CH3(ads) → CH2(ads) + H(ads) on RuAl(110) with mixed Al/Ru termination | rev-vdW-DF2 (remark: not checked against measurements) | reaction energy relative to isolated adsorbed species, without coadsorbate interactions: -0.27 eV
unmodified HfO2(001) in the monoclinic phase, ordered monolayer of the alcohol C10H5F17O (R-OH → RO* + H*, R = 1H,1H,2H,2H-perfluorodecyl, H* on a surface anion), 1.9 molecules per nm², 1 per cell | rev-vdW-DF2 (remark: this kind of calculation missed its lab check; such changes were mostly too negative; the surface may rebuild to a lower form; the reference surface relaxed to a lower form) | work function shift relative to the uncoated surface, from the vacuum potential step in the absence of band bending: -0.60 eV
N diffusion along the coincidence interface of Ru(0001) with bcc Ta(110), matched at 6:5 surface cells, rotated by 19.5°, Ta strained by 0.2% and -1.8% | RPBE (remark: the same calculation in r2SCAN missed its lab check; an idealized interface; the defect probably lies lower away from the interface; a lower state lies just beyond the searched zone) | relative stability of the N interstitial (energy above the lowest-energy N state there): 0.00 eV
elementary step Si3H8* → SiH3SiHSiH3* + H* on CoSi2(111) (Si termination) with CO pre-adsorbed at 3.6 per nm², 1.12 nm² cell | harmonic transition-state theory on optB88-vdW//rev-vdW-DF2 (remark: the same calculation in rev-vdW-DF2 missed its lab check on clean surfaces' barriers; an adsorbed state may be short-lived) | log₁₀(k_−1/s⁻¹), reverse step, per site with θ = 1 for each reacting adsorbate, T = 300 °C: 4.0
clean (10-10) facet of AlN, etch step CF4(g) → CF2 (on 1 N) + 2 F (each on 1 Al), with the surface's Al-N formed, and Al-N parted (CF4 breaking its C-F bond), 0.93 nm² cell | rev-vdW-DF2//r2SCAN+rVV10 (remark: not checked against measurements; crowded by its periodic images) | adsorption energy of the pre-reaction complex (negative if exothermic): -0.26 eV | ΔE (separated reactants → product): -5.19 eV
amorphous InGaZnO_x (In/Ga/Zn molar ratio 2/1/3), Zn atom (bonded to 4 O; 3.95 Å from the defect) at an O vacancy holding one H (charge -1; as H on metal; the missing O was bonded to 2 In and 2 Zn; nearest metals Zn at 1.5 Å, In at 1.7 Å, Zn at 2.1 Å, In at 2.5 Å and In at 3.5 Å) | r²SCAN (remark: such values missed their lab check; a learned potential made the glass; it may ionize in a larger cell; metals trap two of the electrons, and in HSE06 such forms are almost never as stable as charge +1) | ⁶⁷Zn NQCC (C_Q): 25.2 MHz | EFG asymmetry parameter η: 0.59
amorphous InGaZnO_x (In/Ga/Zn molar ratio 1/2/1), Ga atom (bonded to 4 O; 3.34 Å from the defect) at interstitial H (charge -1; as H on metal; nearest metals Ga at 1.6 Å, Zn at 2.1 Å, In at 2.8 Å, Zn at 3.0 Å and Zn at 3.2 Å) | LAK on r2SCAN geometries (remark: such values missed their lab check; a learned potential made the glass; usually not the lowest form at this charge) | ⁷¹Ga quadrupolar coupling constant C_Q: 10.6 MHz
Mo(110) slab with a p(2×1) array of O adatoms in threefold-coordinated hollows (½ monolayer), surface Mo atom (bonded to O and 10 Mo, and to O of the adsorbate; 1.1 Å below the adsorbate-free surface's top heavy atom) beside reacted dicobalt hexacarbonyl tert-butylacetylene (rearranged), coverage 0.55 per nm² | r2SCAN on r2SCAN+rVV10 geometries (remark: other products may be lower) | atoms-in-molecules (AIM) charge on Mo in the ground state: 0.64 e | q_Bader(Mo) with the core hole (hole charge included): 0.19 e
heavily antimony-doped GaN (P63mc, 6.25% of the nitrogen replaced, 2.7×10²¹ dopant atoms/cm³), periodic array of neutral dopants, at the undoped r2SCAN lattice, no spin-orbit coupling | LAK on r2SCAN geometries (remark: not checked against measurements; the valence band edge is ill-defined) | ΔE on doping of the lowest split VBM level: -0.205 eV | spectral weight of the lowest VBM-derived level: 65 % | doping-induced shift of the second-lowest VBM-derived level: 2.191 eV | second-lowest-sublevel spectral weight of the split valence band edge E_v: 18 %
amorphous indium-gallium oxide (2:1 In:Ga), In atom (bonded to 6 O; 2.86 Å from the defect) at interstitial H (charge -1; as a hydroxyl; nearest metals Ga at 2.4 Å, In at 2.5 Å, In at 2.6 Å, In at 2.6 Å and In at 2.9 Å) | HSE06 on r2SCAN geometries (remark: such values missed their lab check, which had only other elements; a learned potential made the glass; it may ionize in a larger cell; metals trap two of the electrons, and in HSE06 such forms are almost never as stable as charge +1) | C_Q(¹¹⁵In): 204 MHz
gas-phase dissociative ionization e⁻ + HfCp(OH)2 → HfCp(OH)⁺ + OH + 2 e⁻ | CCSD(T)//ωB97X-D3(BJ) (remark: not checked against measurements) | thermodynamic threshold (T = 0 K): 11.63 eV
gas-phase ligand exchange between Hf(N(CH3)2)4 and SiH2I2 giving Hf(N(CH3)2)3I and SiH2IN(CH3)2 | ωB97M-V//ωB97X-D3(BJ) (remark: not checked against measurements) | heat of reaction ΔH at 298 K: -107.5 kJ mol⁻¹ | reaction Gibbs energy Δ_rG at 100 °C and 1 bar: -104.0 kJ mol⁻¹ | reaction Gibbs energy Δ_rG at 200 °C and 1 bar: -103.3 kJ mol⁻¹ | reaction Gibbs energy Δ_rG at 300 °C and 1 bar: -102.7 kJ mol⁻¹ | reaction Gibbs energy Δ_rG at 400 °C and 1 bar: -102.2 kJ mol⁻¹